DFT results

Co4 Ge13 Ho3 [#223] by r²SCAN => occupation n_5d per Ho atom 2.3, centroid of the occupied Ho 5d PDOS (EF = 0) -3.76 eV, occupation n_3d per Co atom 8.0, centroid of the occupied Co 3d PDOS (EF = 0) -2.16 eV, occupation n_4s per Ge atom 1.5, centroid of the occupied Ge 4s PDOS (EF = 0) -8.51 eV
CmZnSbO [#129] by r²SCAN => Cm 6d PDOS per atom integrated over occupied states 1.4, ε_6d − E_VBM (Cm, occupied states) -4.83 eV, Cm 5f PDOS per atom integrated over occupied states 7.1, ε_5f − E_VBM (Cm, occupied states) -3.48 eV, occupation n_3d per Zn atom 10, occupied Zn 3d band center relative to the valence band maximum -7.92 eV
La3 Sn1 [#139] by r²SCAN => occupation n_5p per Sn atom 2.8, centroid of the occupied Sn 5p PDOS (EF = 0) -1.94 eV
Hf2Pd9Pt [P4/mmm] by r²SCAN => occupation n_5d per Hf atom 2.7, centroid of the occupied Hf 5d PDOS (EF = 0) -3.31 eV, occupation n_4d per Pd atom 9.3, centroid of the occupied Pd 4d PDOS (EF = 0) -2.99 eV, occupation n_5d per Pt atom 9.1, centroid of the occupied Pt 5d PDOS (EF = 0) -2.44 eV